Calculated properties

LaRu<sub>2</sub>Si<sub>2</sub>N (space group I4/mmm, tetragonal), under uniaxial strain of -3% in the [110] direction by DFT-PBEsol -> lowest zone-centre optic mode frequency (negative when imaginary) 85.34 cm⁻¹
Sr4S3O (space group C2/m) by DFT-PBEsol -> E<sub>f</sub> -2.17 eV per atom